Simulation summary

DFT (PBE) gives CsSi in I41/acd (ε_biax = +1.5% in the (100) plane) a computed band gap of 1.07 eV.